Calculated properties

r2SCAN+rVV10 gives the reaction GeH4(g) + Cl* → H* + GeH3Cl(g) (exchange with a surface group; the two bonds swap partners) at a surface Si atom on Cl-covered Si(001)-2×1, strained by +1.5% in its plane (2.44 nm² cell) a H–Si distance for the bond formed in the reaction, in the product of 1.49 Å.